When As substituting for Ge (5-fold site) in La2ScRh4Ge3 in C222 (1 in 9) is calculated with HSE06, the ΔE<sub>sub</sub> is -0.42 eV.
We ran PBEsol+DMFT on a zirconium-for-gold substitution in B11 TiAu (25% Zr) and found that its largest long-lived d-shell local moment in the paramagnetic state is 0.293 Bohr magnetons and its largest instantaneous d-shell magnetic moment is 1.686 Bohr magnetons.
When an iridium-for-silicon substitution in NiSi<sub>2</sub> (nickel disilicide) in Fm-3m, no. 225 (1 in 16) is calculated with r2SCAN, the density of states within about 0.4 eV of the Fermi energy is 0.292 states/eV per atom.
We ran PBEsol on the (11-20) Ba<sub>2</sub>AuO<sub>2</sub>I surface in R-3m, no. 166 (10.8 Å film) and found that its E<sub>vac</sub> − E<sub>CBM</sub> is 1.93 eV.
We ran M05-2X on a selenium-for-nitrogen substitution in 2H beta-CuCNS (1 in 8) and found that its total magnetization of the cell is 1 Bohr magnetons and its max. atomic spin moment m<sub>s</sub> is 0.359 Bohr magnetons.
When a cobalt-for-manganese substitution (site 4 of 4) in HfTa<sub>3</sub>Mn<sub>8</sub> in P3m1, no. 156 (4.17% Co) is calculated with r2SCAN (remark: doubtful), the max. atomic spin moment m<sub>s</sub> is 2.758 Bohr magnetons.
When MnFe5Ni4 in P4/mmm is calculated with MACE-MPA-0 (machine-learned potential), the ΔE<sub>f</sub> is -0.01 eV per atom.
When the (10-11) surface of D024 ZrPd3 in P63/mmc (9.7 Å film) is calculated with WC, the density of states within about 0.2 eV of the Fermi energy is 0.463 states/eV per atom.
We ran HSE06 on a thin film exposing the (10-10) face of Mg<sub>3</sub>Ir<sub>2</sub>PdIn<sub>3</sub> (about 13 Å thick (on the ordered crystal's own axes), with Ga for the outermost In) and found that its theoretical band gap E<sub>g</sub> is 0.00 eV.
When an aluminum-for-titanium substitution in 1T-titanium ditelluride (1 in 9) is calculated with rVV10, the density of states within about 0.4 eV of the Fermi energy is 0.532 states/eV per atom.
When a sodium-for-calcium substitution in CaCrMnP<sub>2</sub> in I-4m2, no. 119 (1 in 5) is calculated with MS-B86bl, the density of states within about 0.4 eV of the Fermi energy is 0.478 states/eV per atom, the spin polarization P close to the Fermi level is -7.35 %, the total magnetization of the cell is 17.72 Bohr magnetons and the max. atomic spin moment m<sub>s</sub> is 1.905 Bohr magnetons.
We ran AM05 on the (100) SrMgZnGe<sub>2</sub> surface in I-4m2, no. 119 (4.4 Å film) (remark: doubtful: it includes the strain energy of another functional's geometry) and found that its specific surface energy is 0.92 J/m2.
We ran MS-PBEl on a sheet of TaSn2Se6 in C2/m (1 layer) and found that its electron work function is 5.18 eV.
We ran PET-MAD-S 1.6 (machine-learned potential) on ordered Cs<sub>0.5</sub>Rb<sub>0.5</sub>CdP in P-3m1, no. 164 and found that its ΔE<sub>f</sub> is -0.47 eV per atom.
When a thin film exposing the (10-10) face of SrMgGa<sub>4</sub> (about 12 Å thick (on the ordered crystal's own axes), with Pb for the outermost Ga) is calculated with PBEsol, the electron work function is 4.01 eV.
When Sb3Se2 in R-3m is calculated with v2-sregTM, the density of states within about 0.4 eV of the Fermi energy is 0.485 states/eV per atom.
We ran r2SCAN on a tantalum-for-titanium substitution (11-fold site) in Ti<sub>2</sub>As in P31m, no. 157 (1 in 18) and found that its density of states within about 0.4 eV of the Fermi energy is 0.835 states/eV per atom.
When ordered Sn<sub>0.5</sub>Ge<sub>0.5</sub>Se<sub>0.5</sub>Te<sub>0.5</sub> in Cm, no. 8 is calculated with HSE06, the theoretical widest band gap in the vicinity of the Fermi level is 0.389 eV and the theoretical energy gap between occupied and unoccupied states is 0.389 eV.
When Ca<sub>2</sub>MgAsSb in Cmc2<sub>1</sub>, no. 36 is calculated with PBEsol, the lowest optical-branch frequency at the BZ center (negative for an imaginary mode) is 61.71 cm^-1.
When C15 NbCr<sub>2</sub> is calculated with v2-sregTM, the density of states within about 0.4 eV of the Fermi energy is 1.099 states/eV per atom.
When the (100) LaIr<sub>2</sub>GaGe surface in P4/nmm, no. 129 (6.3 Å film) is calculated with HSE06 (remark: doubtful: it includes the strain energy of another functional's geometry), the specific surface energy is 1.48 J/m2.
We ran CHGNet 0.3.0 (machine-learned potential) on the (11-20) Sc<sub>2</sub>AsS surface in R-3m, no. 166 (7.5 Å film) and found that its specific surface energy is 0.53 J/m2.
We ran PBEsol on a tin-for-antimony substitution in CoZnSb in F-43m, no. 216 (1 in 8) and found that its ΔE<sub>sub</sub> is 0.19 eV.
We ran HSE06 on Nb6Mn3O11 in P-3m1 (remark: not the ground state) and found that its theoretical widest band gap in the vicinity of the Fermi level is 1.160 eV, its theoretical energy gap between occupied and unoccupied states is 1.160 eV and its max. atomic spin moment m<sub>s</sub> is 4.408 Bohr magnetons.